monoclinic hafnium oxide, Cu substituting for Hf, charge -2, spin 1/2, about C1 symmetry, nucleus: O with 1 Cu at 1.91 Å and 2 Hf at 1.99 to 2.09 Å, 1.91 Å from the atom with the most spin; r2SCAN on HSE06 geometries (remark: in a test radical the isotropic part was over 25% off the all-electron value); ¹⁷O isotropic hyperfine coupling constant: -46.4 MHz; A_dip(¹⁷O) (A∥ = A_iso + 2A_dip): -12.6 MHz
low quartz (silica), P substituting for O, charge 0, spin 1/2, about C1 symmetry, nucleus: O with 2 Si at 1.61 Å, 2.97 Å from the atom with the most spin; DD-PBE0 on HSE06 geometries; ¹⁷O isotropic hyperfine coupling constant: -10.5 MHz; A_dip(¹⁷O) (A∥ = A_iso + 2A_dip): -2.05 MHz; CQ(¹⁷O): -5.68 MHz; integrated spin magnetization in the atom's Voronoi volume: 0.018 electrons
HfSiO4 (hafnium silicate) (I41/amd), O monovacancy, charge -3, spin 1/2, about Cs symmetry, nucleus: O with 1 Si at 1.63 Å and 2 Hf at 2.12 to 2.25 Å, 3.73 Å from the atom with the most spin, mean of 2 alike; hybrid DFT (HSE06) (remark: the state is in doubt); ¹⁷O isotropic hyperfine coupling constant: -6.49 MHz; A_dip(¹⁷O) (A∥ = A_iso + 2A_dip): -1.12 MHz; CQ(¹⁷O): -3.03 MHz; ηQ: 0.85; integrated spin magnetization in the atom's Voronoi volume: 0.021 electrons; spin-up minus spin-down s occupation in the atom's PAW sphere: 0.001 electrons
α-alumina, H at an interstitial site paired with Si substituting for Al, charge -1, spin 1/2, about C3 symmetry, nucleus: O with 3 Al at 1.78 to 1.88 Å, 2.6 Å from the atom with the most spin, mean of 3 alike; hybrid DFT (HSE06); ¹⁷O isotropic hyperfine coupling constant: -50.0 MHz; A_dip(¹⁷O) (A∥ = A_iso + 2A_dip): -7.19 MHz; CQ(¹⁷O): 2.98 MHz; ηQ: 0.65; integrated spin magnetization in the atom's Voronoi volume: 0.060 electrons; spin-up minus spin-down s occupation in the atom's PAW sphere: 0.006 electrons
ordered Hf0.5Zr0.5O2 (Pc), interstitial O paired with interstitial O, polar orthorhombic phase, Hf and Zr in alternate (001) planes, charge +1, spin 1/2, about C1 symmetry, nucleus: O with 1 O at 1.43 Å, 1 Zr at 2.10 Å and 1 Hf at 2.13 Å, part of the defect, 2.58 Å from the atom with the most spin; r2SCAN on HSE06 geometries (remark: this charge is never the stable one; in a test radical the isotropic part was over 25% off the all-electron value); ¹⁷O isotropic hyperfine coupling constant: -3.23 MHz; A_dip(¹⁷O) (A∥ = A_iso + 2A_dip): -7.36 MHz
ZnO (zinc oxide), O monovacancy, charge +1, spin 1/2, about C3v symmetry, nucleus: O with 4 Zn at 1.97 Å, 4.9 Å from the atom with the most spin, mean of 6 alike; hybrid DFT (HSE06) (remark: this charge is never the stable one); ¹⁷O isotropic hyperfine coupling constant: -1.29 MHz; A_dip(¹⁷O) (A∥ = A_iso + 2A_dip): -0.22 MHz; CQ(¹⁷O): 0.03 MHz; integrated spin magnetization in the atom's Voronoi volume: 0.001 electrons; p-projected spin magnetization within the atom's PAW sphere: 0.001 electrons
sinoite (disilicon dinitride oxide), Ge substituting for Si, charge -1, spin 1/2, about C1 symmetry, nucleus: O with 1 Si at 1.61 Å and 1 Ge at 1.89 Å, 1.89 Å from the atom with the most spin; PBEsol on HSE06 geometries (remark: this charge is never the stable one); ¹⁷O isotropic hyperfine coupling constant: -143 MHz; A_dip(¹⁷O) (A∥ = A_iso + 2A_dip): -27.3 MHz; CQ(¹⁷O): 3.75 MHz; integrated spin magnetization in the atom's Voronoi volume: 0.183 electrons
monoclinic zirconia (P21/c), C at an interstitial site, charge +3, spin 1/2, about C1 symmetry, nucleus: O with 4 Zr at 2.12 to 2.27 Å, 3.02 Å from the atom with the most spin; hybrid DFT (HSE06) (remark: this charge is never the stable one); ¹⁷O isotropic hyperfine coupling constant: -5.59 MHz; A_dip(¹⁷O) (A∥ = A_iso + 2A_dip): -2.98 MHz; CQ(¹⁷O): -0.76 MHz; ηQ: 0.36; integrated spin magnetization in the atom's Voronoi volume: 0.019 electrons; spin-up minus spin-down s occupation in the atom's PAW sphere: 0.001 electrons